Computed values

| compound | symmetry | functional | remark | E_f [eV/atom] |
|---|---|---|---|---|
| TaScLu₂O₇ | Ama2 | MACE-MPA-0 (machine-learned potential) | - | -3.6 |
| La₈O₈TeSSe₂ | C2/m | LAK | doubtful: it includes the strain energy of another functional's geometry | -3.4 |